DFT results

α-Al2O3 [R-3c], Se on O's site, in the growth that favours it most, with chemical potentials relative to the elements of 0 eV for Se and -3.84 eV for O
functional: r2SCAN with HSE06 band edges
remark: an unsure finite-size correction; not checked against measurements
defect formation energy of the +6 charge state for EF at the valence band edge: -5.33 eV
defect formation energy of the +5 charge state for EF at the valence band edge: -5.12 eV
defect formation energy of the +4 charge state for EF at the valence band edge: -3.87 eV

breaking of the silicon–silicon bond in SiH(GeH3)(SiH3)-SiH3 (a molecular model of SiGe) by the OH⁻ ion in water, 3 further explicit waters, etchant at 1 mol/L, associative path
functional: ωB97M-V/SMD//B3LYP-D4
remark: this method missed its lab check; in ωB97M-V/SMD it lies below a neighboring minimum, so is no barrier from that side
ΔG‡ for H transfer via TS3 measured from the separated reactants at 25 °C: 43.0 kJ mol⁻¹

amorphous SiO2 with 4.1 OH per 100 Å² of surface, tricarbonyl(trimethylenemethane)ruthenium adsorbed on a full inhibitor layer of HCOOH (bound by HCOOH + OH* → CHO2* + H2O; 4.1 per nm²), less one molecule per cell,, 1.45 nm² cell
functional: transition-state theory on ωB97M-V//r2SCAN+rVV10
remark: not checked against measurements; one patch of a glass that a learned potential made; the slab has a lower form; with estimated vibrations
Arrhenius activation energy Ea,des for desorption of the intact molecule, T = 250 °C: 0.52 eV
decadic logarithm of the molecular desorption rate constant in s⁻¹ at 150 °C: 11.3
decadic logarithm of the molecular desorption rate constant in s⁻¹ at 250 °C: 12.5

t-HfO2 (101) slab in vacuum (P42/nmc, 2 cation layers), indexed on a 3.6 × 3.6 × 5.2 Å cell, with 4 × (O replaced by 2 F) on each face per 45 Å² cell
functional: r2SCAN+rVV10
remark: not checked against measurements; the film left that phase as it relaxed, and what it became depends on the search; the phase may yet survive in DFT
slab excess energy over the bulk crystal and isolated HF and H2O at 0 K, divided by the combined area of both faces: -1.174 J m-2
formation energy relative to bulk monoclinic P21/c and gas-phase HF and H2O at 0 K: -691.1 meV per cation
energy of the exchange reaction between the bare film and HF, evolving H2O, per O replaced by 2 F (negative if exothermic): -1.850 eV
magnitude of the vacuum-level offset between the two faces: 0.00 eV

reaction Cu(hfac)2* → Cu(hfac)* + hfac* on Al-terminated θ-CuAl2(001) precovered with 3.8 CH3 per nm², 1.83 nm² cell, hfac: hexafluoroacetylacetonate
functional: harmonic transition-state theory on rev-vdW-DF2
remark: this method missed its lab check on clean surfaces' barriers; the surface itself rearranges; it may split as it lands; the saddle has no imaginary mode on a rigid slab; the search may have missed a lower arrangement of the layer; may be too fast, as any rise to the separated fragments isn't counted
base-10 logarithm of the forward reaction rate constant in s⁻¹ at 200 °C: 11.0
base-10 logarithm of the forward reaction rate constant in s⁻¹ at 300 °C: 11.2
base-10 logarithm of the forward reaction rate constant in s⁻¹ at 400 °C: 11.4

InP, Ca incorporated on the In sublattice (CaIn), with the pure elements as reservoirs
functional: rev-vdW-DF2 with HSE06 band edges
remark: not checked against measurements
midgap formation energy: -0.38 eV
lowest-formation-energy charge state at midgap: -1 e

ZnO, Li-N pair (LiZn–NO), charge -1, C3v symmetry, local vibrational mode: the highest of 4, 2-fold degenerate
functional: r²SCAN
remark: its lab check passed, but had no case like this
harmonic ¹⁴N → ¹⁵N isotope shift for the defect N atom: -17.0 cm^-1

monoclinic InGaZnO4 [P2/m, no. 10], Pt incorporated on the Ga sublattice (PtGa), with its cations ordered, net spin 0 μB at charge +1 and 1 μB at charge 0
functional: r²SCAN
generalised configuration coordinate offset ΔQ between the +1 and 0 charge states: 2.39 amu^½ Å
largest atomic displacement between the +1 and 0 charge states: 0.20 Å

TiO2/SnO2 superlattice (anatase structure, (001) orientation), 2 and 2 cation planes in turn, stress-free, space group Pmma, the ideal anatase cell's axes a ≤ b
functional: r2SCAN+rVV10
remark: not checked against measurements
unit cell parameter a: 3.835 Å
unit cell parameter b: 3.900 Å
unit-cell dimension c: 10.009 Å
unit-cell volume per formula unit (V/Z): 37.43 Å^3

gallium-doped P6₃mc ZnO with 2.08% substitution on the zinc sublattice (8.8×10²⁰ dopant atoms/cm³), periodic array of neutral dopants, at the undoped r2SCAN lattice, no spin-orbit coupling
functional: r²SCAN
remark: the same calculation in HSE06 missed its lab check
calculated ΔEg on doping (host-like band edges): -0.043 eV

formation of [Ni(CH2N5)(H2O)5]⁺ from [Ni(H2O)6]²⁺ and CH2N5⁻ with release of H2O in aqueous solution, ligand, in any protonation state: 5-aminotetrazolate
functional: ωB97M-V/SMD//B3LYP-D4 with no outer waters
remark: this method missed its lab check; the method's mean absolute error on like measurements is 8.1 log units
log10 of the association constant at 25 °C: 6.4
standard molar Gibbs energy of reaction at 25 °C: -36.4 kJ mol⁻¹

SiH3N(CH3)2(ads) on TiSi(210) (Si-term., b < c < a)
functional: rev-vdW-DF2
smallest bond length between N of the adsorbate and Ti of the surface: 2.18 Å
smallest bond length between Si of the adsorbate and Ti of the surface: 2.69 Å
shortest adsorbate-surface Si-Si bond length: 2.87 Å
smallest bond length between H of the adsorbate and Ti of the surface: 1.81 Å
r(C–N) within the adsorbate: 1.48 Å
r(N–Si) within the adsorbate: 1.89 Å

aqueous oxidation of the Ge-Ge bond of GeH(SiH3)2-GeH3 (a cluster model of SiGe) by peracetic acid, 3 further explicit waters, etchant at 1 mol/L, one-step oxidation
functional: ωB97M-V/SMD//B3LYP-D4
remark: this method missed its lab check; probably too high, as this functional overestimates saddles with a long O-O bond
Gibbs energy of the transition state relative to the separated reactants (2 Ge-O bonds form, Ge-Ge breaks and O-O breaks, 25 °C): 155.7 kJ/mol

clean GaAs(001)-c(4×4)α surface, neutral P atom on As's site, 1.28 nm² cell
functional: r2SCAN+rVV10
remark: this method missed its lab check
segregation energy from the eighth atomic layer to the sixth atomic layer (negative if favourable): 0.01 eV

InGaZnO4:Y (R3m, 25% substitution on the In site, [Y] = 3.1×10²¹ cm⁻³), crystal with Ga and Zn in separate layers, periodic array of neutral dopants, at the undoped r2SCAN lattice, no spin-orbit coupling
functional: TASK on r2SCAN geometries
remark: not checked against measurements
doped-to-undoped conduction band velocity ratio at the filling level for one electron per dopant, corrected for supercell band folding: 1.01
spectral weight retained by the unfolded CB at the energy that one electron per dopant would fill it to: 92 %
Y character of the conduction band at the Fermi level corresponding to one electron per dopant: 1.5 %
percentage contribution of the replaced atom to the undoped conduction band, at the level it would fill to if each dopant gave one electron: 5.8 %

amorphous In-Ga-Zn-O (In:Ga:Zn = 2:1:1), metal atom (of those within 4 Å) whose 1s level changes most at interstitial H (charge +1)
functional: r2SCAN ΔSCF
remark: not checked against measurements; a learned potential made the glass; without the cell's charged background, about 0.2 eV higher per unit of positive charge
mean Ga 2p core-level binding-energy shift over 4 Ga sites (relative to the Ga mean in the defect-free film): 0.26 eV
lowest Ga 2p binding energy shift among 4 Ga sites with respect to the Ga average in the defect-free film: 0.07 eV
Ga 2p chemical shift with respect to the average Ga 2p binding energy in the defect-free film, highest of 4 sites where that atom is gallium: 0.51 eV